Simulation summary

Crystal & Space group & Case & Theory & Remark & Result \\
\hline
2H-tungsten(IV) selenide & - & H$_\text{i}$–Cl$_\text{Se}$, 2H polytype, at the measured lattice, charge 0, atom: Se with 3 W at 2.50 to 2.54 Å, 3.8 Å from the defect & DFT-r2SCAN & - & ground-state Bader charge of Se -0.56 e; Bader charge difference Δq of Se (defective minus pristine crystal) -0.02 e \\
β-Si$_{3}$N$_{4}$(0001) termination carrying 6.0 NH$_{2}$ + 6.0 NH per nm² & - & Se atom (in HSe, which has no bond to the surface; bonded to H; accepting 4 H bonds from N) of reacted H2Se (split into HSe (with no bond to the surface) and H (on N)), coverage 0.67 per nm² & r2SCAN on r2SCAN+rVV10 geometries & other products may be lower & ground-state Bader charge of Se -0.59 e; Bader charge on Se in the core-hole state, including the charge of the hole -0.14 e; gain in QTAIM electron population of the adsorbate due to the core hole (exaggerates the charge transfer) 0.22 \\
carborundum & P6$_{3}$mc & Se on Si's site at the quadruple Shockley stacking fault (4,4) on (0001), 4H polytype, Zhdanov numbers counted towards the Si face, charge 0 & r2SCAN (VASP) & - & Bader charge of Se at the site nearest the fault plane 0.4 e; minimum Se–C separation for the site nearest the fault plane 1.954 Å; distance of the Se atom from its nominal position when occupying the site nearest the fault plane 0.53 Å; net atomic charge of Se from Bader analysis, far from the fault 0.7 e; shortest Se–C bond length far from the fault 1.990 Å; Se off-site displacement (far from the fault plane) 0.06 Å \\
gallium(III) antimonide & F$\bar{4}$3m & Se on Sb's site at the coherent twin boundary on (111), a rotation twin, charge +1 & DFT-r2SCAN & - & Bader charge of Se at the site nearest the fault plane -0.80 e; nearest-neighbour distance of Se at the site closest to the fault plane 2.634 Å; net atomic charge of Se from Bader analysis, far from the fault -0.79 e; shortest bond length of Se in the bulk-like region away from the fault 2.635 Å \\
clean Ru(0001) & - & Se atom (bonded to 3 Ru of the surface) of reacted H2Se (split into Se (on Ru) and 2 × H (on Ru)), coverage 0.99 per nm² & r2SCAN on r2SCAN+rVV10 geometries & other products may be lower & ground-state Bader charge of Se -0.28 e; Bader charge on Se in the core-hole state, including the charge of the hole -0.29 e; gain in QTAIM electron population of the adsorbate due to the core hole (exaggerates the charge transfer) 1.01 \\
BN & F-43m & Se on N's site at the coherent twin boundary on (111), a rotation twin, charge +1 & DFT-r2SCAN & - & Bader charge of Se at the site nearest the fault plane -1.23 e; nearest-neighbour distance of Se at the site closest to the fault plane 1.846 Å; net atomic charge of Se from Bader analysis, far from the fault -1.24 e; shortest bond length of Se in the bulk-like region away from the fault 1.843 Å \\
gallium mononitride & P6$_{3}$mc & Se on N's site at the I2 stacking fault on (0001), charge +1 & DFT-r2SCAN & - & Bader charge of Se at the site nearest the fault plane -0.91 e; nearest-neighbour distance of Se at the site closest to the fault plane 2.313 Å; net atomic charge of Se from Bader analysis, far from the fault -0.93 e; shortest bond length of Se in the bulk-like region away from the fault 2.317 Å \\
GaAs & F-43m & Se on As's site at the coherent twin boundary on (111), a rotation twin, charge +1 & r2SCAN (VASP) & - & Bader charge of Se at the site nearest the fault plane -0.7 e; minimum Se–Ga separation for the site nearest the fault plane 2.566 Å; distance of the Se atom from its nominal position when occupying the site nearest the fault plane 0.00 Å; net atomic charge of Se from Bader analysis, far from the fault -0.7 e; shortest Se–Ga bond length far from the fault 2.566 Å; Se off-site displacement (far from the fault plane) 0.00 Å \\
tantalum disilicide & P6$_{2}$22 & Se on Si's site at the stacking fault on (0001), with a shift of 1/6[2-1-10] & DFT-r2SCAN & - & Bader charge of Se at the site nearest the fault plane -0.90 e; nearest-neighbour distance of Se at the site closest to the fault plane 2.6 Å; net atomic charge of Se from Bader analysis, far from the fault -0.90 e; shortest bond length of Se in the bulk-like region away from the fault 2.598 Å; ΔV$_{rel}$ at a site remote from the fault plane 3.3 Å^3 \\
clean CoSi$_{2}$(111) surface with Si–Co–Si trilayer termination & - & Se atom (in HSe; bonded to H, and to Si and Co of the surface) of reacted H2Se (split into HSe (on Co and Si) and H (on Co)), coverage 0.91 per nm² & r2SCAN on r2SCAN+rVV10 geometries & other products may be lower & ground-state Bader charge of Se -0.30 e; Bader charge on Se in the core-hole state, including the charge of the hole -0.22 e; gain in QTAIM electron population of the adsorbate due to the core hole (exaggerates the charge transfer) 0.68 \\
wolfram & Im$\bar{3}$m & Se on W's site at the coherent twin boundary on (112) & DFT-r2SCAN & - & Bader charge of Se at the site nearest the fault plane -0.78 e; nearest-neighbour distance of Se at the site closest to the fault plane 2.723 Å; net atomic charge of Se from Bader analysis, far from the fault -0.75 e; shortest bond length of Se in the bulk-like region away from the fault 2.76 Å; ΔV$_{rel}$ at a site remote from the fault plane -0.1 Å^3 \\
elemental rhodium & Fm$\bar{3}$m & Se on Rh's site at the top of the slip by 1/6[11-2] on (111) & DFT-r2SCAN & - & Bader charge of Se at the site nearest the fault plane -0.12 e; nearest-neighbour distance of Se at the site closest to the fault plane 2.619 Å; net atomic charge of Se from Bader analysis, far from the fault -0.12 e; shortest bond length of Se in the bulk-like region away from the fault 2.677 Å; ΔV$_{rel}$ at a site remote from the fault plane 2.6 Å^3 \\